DFT results

At the RPBE level, perfect face-centred cubic Ir (strained in tension perpendicular to (112) at 0 K, lateral lattice vectors frozen, shear not allowed, minimal cell and hence no slip, tensile stress > 0) shows a normal component of stress at 0% extension of -0.1 GPa, a normal component of stress at 3% extension of 16.3 GPa, a normal component of stress at 6% extension of 28.4 GPa, a normal component of stress at 9% extension of 36.7 GPa, a normal component of stress at 12% extension of 41.6 GPa and a normal component of stress at 15% extension of 43.9 GPa.
According to r²SCAN+rVV10, one Kr atom in amorphous LaAlO₃ network (at one cell's bottleneck, in a ring of 1 Al, 4 La and 5 O atoms, centred 1.32 Å from the nearest atom of the undisturbed glass, closest contact Kr to O 2.73 Å, at the transition state) (remark: a learned potential made the glass; bonds of the glass change; a lower path may be missing) has a highest harmonic frequency of the guest (host atoms fixed) of 170 cm^-1 and a 2nd highest harmonic normal-mode frequency of the gas species with the glass network fixed of 130 cm^-1.
According to DD-r²SCAN, a B–Ge defect pair (BSi–GeSi) in low quartz (SiO₂) (overall spin moment 1 μB when the defect charge is 0, 0 μB when it is -1) (remark: such values missed their lab check) has a vertical luminescence energy for conduction-band electron capture, initial defect charge 0 of 4.26 eV, a vertical photoionisation energy for electron release from charge state -1 of 8.53 eV, a vertical emission energy for radiative hole capture at charge state -1 of 2.05 eV and an optical ionization energy (vertical) for hole detrapping from charge 0 of 6.32 eV.
According to PBEsol at r²SCAN's lattice, a Ga–N defect pair (GaSn–NO) in rutile SnO₂ (charge +4, C1 symmetry, local vibrational mode: the highest of 4 found about its light atoms) (remark: its lab check passed, but had no case like this) has a harmonic wavenumber of 1239 cm^-1.
According to HSE06-D3(BJ) on r²SCAN+rVV10 geometries, a heterostructure of monolayer WS₂ on polar monolayer α-In₂Se₃ (√7×√7 on 2×2 cells, rotated by 19°, the polar layer strained to fit, the polar layer's dipole away from WS2, which lies on its sixfold side) (remark: not checked against measurements) has an electrostatic potential step ΔV (upper minus lower vacuum) of -1.161 V.
At the DD-RSH-CAM level, substitutional Ir on the Al site (IrAl) in Al₇ScN₈ in Cm (ordered alloy, Wyckoff position 2a, coordinated by 4 N at an average distance of 1.91 Å) shows a zero-phonon energy for electron capture at a centre of charge +1 of 3.12 eV, a reorganisation energy λ for electron capture by a centre of charge +1 of 0.80 eV, an average phonon energy for electron capture in charge state +1 of 80 meV, a lower bound on the electron–phonon coupling strength (Huang–Rhys S) for electron capture at defect charge +1 of 10.0, a classical barrier for nonradiative electron capture in the +1 charge state of 1.69 eV and an emission peak energy for radiative electron capture in charge state +1 of 2.33 eV.
At the r²SCAN level, Ar at the Cu(111)/β-Si₃N₄(0001) coincidence interface (0.50 nm² of interface per solute atom, surface cell ratio 9:1, relative rotation 0°, residual Si₃N₄ strain -0.3% / -0.3%) (remark: not checked against measurements; an idealized interface, with no sites tried inside the Si3N4; the conductor would break within itself first; the fracture surfaces are metastable) shows a solute free-surface segregation energy, Cu fracture surface vs bulk Cu substitutional site (negative if favourable) of -6.07 eV.
According to HSE06 ΔSCF on r²SCAN geometries, an O atom (neighbours Ga at 1.86 Å (which has 3 O), Ga at 1.89 Å (4 O), Zn at 1.99 Å (4 O); H at 2.16 Å; 2.16 Å from the defect) at an O vacancy with one H 3.9 Å away (charge -1; as H on metal; the missing O was bonded to 3 Ga; the metals nearest to the vacant site are Ga at 1.3 Å, Ga at 1.5 Å, Zn at 1.8 Å, Zn at 3.2 Å and Zn at 3.3 Å) in a-Ga-Zn-O (cation ratio Ga:Zn = 1:1) (remark: not checked against measurements; a learned potential made the glass; metals trap two of the electrons; without the cell's charged background, about 0.2 eV higher per unit of positive charge) has an O 1s XPS binding energy shift vs. the mean over O atoms in the defect-free film of -0.25 eV.